Compound	Symmetry	Method	Result
ordered Cr₂Ga₀.₅Al₀.₅	P4/mmm	r²SCAN	nearest neighbours (Cr–Cr) 2.52 Å; nearest neighbours (Cr–Al) 2.63 Å; nearest neighbours (Cr–Ga) 2.63 Å
La₂CuInSe₄	Cmcm	HSE	theoretical band gap 1.36 eV